DFT results

According to r²SCAN, CdSnP₈O₂₂ [P1̄, No. 2] has an E_f of -2.13 eV/atom.
At the r²SCAN level, BiSiAsO₅ [P1̄, No. 2] shows a theoretical density of 4.49 g/cm³, a decomposition energy (negative if stable) of 66 meV per atom and a crystal binding energy relative to isolated atoms of 4.91 eV/atom.